HSE run on rutile O₂Sn (No. 136), Mn_Sn defect, charge -1, spin 2, about C2h symmetry, nucleus: Sn with 6 O at 2.06 to 2.10 Å, 3.66 Å from the atom with the most spin, mean of 2 alike (remark: the isotropic part lacks core polarization) finished: isotropic ¹¹⁹Sn hyperfine coupling a = -19.3 MHz, axial ¹¹⁹Sn hyperfine coupling b (A∥ = a + 2b) = -0.79 MHz
r2SCAN on HSE06 geometries run on alpha-quartz O₂Si, Sn_Si-Liᵢ, charge 0, spin 1/2, about C1 symmetry, nucleus: Sn with 4 O at 1.96 to 2.11 Å, part of the defect and with the most spin (remark: the isotropic part lacks core polarization) finished: isotropic ¹¹⁹Sn hyperfine coupling a = -16213 MHz, axial ¹¹⁹Sn hyperfine coupling b (A∥ = a + 2b) = -204 MHz